| formula | space group | system | functional | remark | result |
|---|---|---|---|---|---|
| AgCuO₄Sr₂ | C2/m, No. 12 | - | r2SCAN+U | - | calculated optical absorption edge minus bandgap 0.03 eV; birefringence at a wavelength of 589 nm 2.036; refractive index n (λ = 589 nm) 1.54 |
| B₆Be₁₂Ge | P1, No. 1 | - | r2SCAN, from the optical spectrum | - | free-carrier plasma energy 5.20 eV |
| AgCu₂O₁₂Sr₂V₃ | I4₁/a, No. 88 | temperature: 300 | r2SCAN+U | without scattering by spins | r2SCAN+U Boltzmann-transport lattice thermal conductivity κl along the highest-κ direction at 300 K 1.19 W m-1 K-1; κl,avg (300 K, isotopically pure, BTE, r²SCAN+U) 1.12 W m-1 K-1; r2SCAN+U phonon thermal conductivity in the a direction at 300 K from Boltzmann transport theory 1.19 W m-1 K-1; lattice thermal conductivity along the b axis at 300 K (BTE, r2SCAN+U) 1.19 W m-1 K-1; r²SCAN+U Boltzmann transport lattice thermal conductivity κ_lat along [001] at 300 K 0.97 W m-1 K-1 |
| CuOSc₃ | Pm3̄m, No. 221 | - | DFT (PBEsol) | - | volume per atom 15.7 Å³ per atom |